Computed values

| crystal | space group | case | method | remark | principal ⁶⁹Ga hyperfine value (smallest in size) [MHz] | principal ⁶⁹Ga hyperfine value (middle in size) [MHz] | principal ⁶⁹Ga hyperfine value (largest in size) [MHz] |
|---|---|---|---|---|---|---|---|
| GaN (gallium nitride) | - | Cu-on-Ga substitution, charge -1, spin 1/2, about Cs symmetry, nucleus: Ga with 4 N at 1.92 to 1.96 Å, 3.17 Å from the atom with the most spin, mean of 3 alike | HSE06 hybrid DFT | the isotropic part lacks core polarization | 12.8 | 13.6 | 19.5 |
| InGaZnO4 (IGZO) | P2/m | Li-on-Zn substitution, Ga and Zn ordered in rows, charge +1, spin 1, about C1 symmetry, nucleus: Ga with 4 O at 1.84 to 1.87 Å, 2.66 Å from the atom with the most spin | HSE06 hybrid DFT | the isotropic part lacks core polarization | -17.2 | -17.6 | -18.2 |
| zinc-blende GaAs | F-43m | vacancy of Ga, charge -2, spin 1/2, about C3v symmetry, nucleus: Ga with 4 As at 2.45 to 2.48 Å, 2.45 Å from the atom with the most spin, mean of 3 alike | HSE06 hybrid DFT | sensitive to the k-mesh; the isotropic part lacks core polarization | -30.0 | -42.1 | -45.8 |
| beta-gallium(III) oxide | C2/m | Al-on-Ga substitution neighboring the O self-interstitial, charge -1, spin 1/2, on the Ga site with 6 O at a mean 2.00 Å, about C1 symmetry, nucleus: Ga with 6 O at 1.93 to 2.15 Å, 2.54 Å from the atom with the most spin | HSE06 hybrid DFT | this charge is never the stable one; the isotropic part lacks core polarization | -29.6 | -30.0 | -32.3 |